Simulation summary

interstitial H in amorphous In-Ga-Zn-O with an In:Ga:Zn atomic ratio of 2:1:1, site-averaged value / DD-PBE0 + transition-state theory with r²SCAN prefactors (remark: a learned potential made the glass; not checked against measurements) / log10 of the lowest-barrier hop's rate per second (charge +1, the proton moves to another O, at 100 °C): 4.3 / log10 of the lowest-barrier hop's rate per second (charge +1, the proton moves to another O, at 250 °C): 6.7 / log10 of the lowest-barrier hop's rate per second (charge +1, the proton moves to another O, at 400 °C): 8.1
an O vacancy holding two H in amorphous In-Ga-Zn oxide (In:Ga:Zn = 1:3:6), mean over sites / HISS + transition-state theory with r²SCAN prefactors (remark: a learned potential made the glass; not checked against measurements) / log10 of the lowest-barrier hop's rate per second (charge 0, H moves among the metals, at 100 °C): 1.7 / log10 of the lowest-barrier hop's rate per second (charge 0, H moves among the metals, at 250 °C): 4.9 / log10 of the lowest-barrier hop's rate per second (charge 0, H moves among the metals, at 400 °C): 6.8
an O vacancy holding two H in amorphous In-Zn oxide (In:Zn = 1:1), mean over sites / DD-PBE0 + transition-state theory with r²SCAN prefactors (remark: a learned potential made the glass; not checked against measurements; a larger cell would probably lower r2SCAN's barrier at most sites) / log10 of the lowest-barrier hop's rate per second (charge 0, from two H on metals to H2, at 100 °C): -3.7 / log10 of the lowest-barrier hop's rate per second (charge 0, from two H on metals to H2, at 250 °C): 1.1 / log10 of the lowest-barrier hop's rate per second (charge 0, from two H on metals to H2, at 400 °C): 3.7
an O vacancy holding two H in amorphous In-Ga oxide (In:Ga = 1:5), mean over sites / r²SCAN + transition-state theory (remark: a learned potential made the glass; not checked against measurements) / log10 of the lowest-barrier hop's rate per second (charge 0, H moves among the metals, at 100 °C): 0.1 / log10 of the lowest-barrier hop's rate per second (charge 0, H moves among the metals, at 250 °C): 3.8 / log10 of the lowest-barrier hop's rate per second (charge 0, H moves among the metals, at 400 °C): 5.9
interstitial H in amorphous In-Ga-Zn-O with an In:Ga:Zn atomic ratio of 2:2:1, site-averaged value / HISS + transition-state theory with r²SCAN prefactors (remark: a learned potential made the glass; not checked against measurements; only 11 of 32 sites gave a value; in r2SCAN it would probably ionise first at some sites; a larger cell would probably lower r2SCAN's barrier at most sites) / log10 of the lowest-barrier hop's rate per second (charge -1, from H on metal to a hydroxyl, at 100 °C): -4.7 / log10 of the lowest-barrier hop's rate per second (charge -1, from H on metal to a hydroxyl, at 250 °C): 0.4 / log10 of the lowest-barrier hop's rate per second (charge -1, from H on metal to a hydroxyl, at 400 °C): 3.3
interstitial H in amorphous Ga2O3, mean over sites / r²SCAN + transition-state theory (remark: a learned potential made the glass; not checked against measurements; in r2SCAN it would probably ionise first at some sites) / log10 of the lowest-barrier hop's rate per second (charge -1, H moves among the metals, at 100 °C): 1.4 / log10 of the lowest-barrier hop's rate per second (charge -1, H moves among the metals, at 250 °C): 4.8 / log10 of the lowest-barrier hop's rate per second (charge -1, H moves among the metals, at 400 °C): 6.6
an interstitial H2 molecule in amorphous In-Ga-Zn oxide (In:Ga:Zn = 2:3:1), mean over sites beside voids / HSE06 (relaxed in HSE06) + transition-state theory with r²SCAN prefactors (remark: a learned potential made the glass; not checked against measurements) / log10 of the lowest-barrier hop's rate per second (charge 0, H2 moves to another place, at 100 °C): -1.2 / log10 of the lowest-barrier hop's rate per second (charge 0, H2 moves to another place, at 250 °C): 2.7 / log10 of the lowest-barrier hop's rate per second (charge 0, H2 moves to another place, at 400 °C): 4.9
an O vacancy holding two H in amorphous In-Ga-Zn oxide (In:Ga:Zn = 1:1:2), mean over sites / HSE06 + transition-state theory with r²SCAN prefactors (remark: a learned potential made the glass; not checked against measurements; in r2SCAN it would probably ionise first at some sites) / log10 of the lowest-barrier hop's rate per second (charge 0, H moves among the metals, at 100 °C): 1.3 / log10 of the lowest-barrier hop's rate per second (charge 0, H moves among the metals, at 250 °C): 4.7 / log10 of the lowest-barrier hop's rate per second (charge 0, H moves among the metals, at 400 °C): 6.6